| Formula | Space group | Case | Theory | Tensile surface stress averaged over directions [N/m] |
|---|---|---|---|---|
| Hf₂N₂S (011) surface | Immm | N-terminated, with Hf beneath | DFT-r2SCAN | 0.6 |
| Zn₂Sr₂Sb₂O (112̄0) surface | P6₃/mmc | Zn2Sr2Sb2O-terminated, with Zn2Sr2Sb2O beneath | DFT-r2SCAN | 0.3 |
| Sc6AsS5 | C2/m | (010) surface, ending in Sc2S2 over Sc2AsS | DFT-r2SCAN | 1.1 |
| ThOs2B2 | Fddd | (010) surface, ending in B over ThOs2 | DFT-r2SCAN | 3.4 |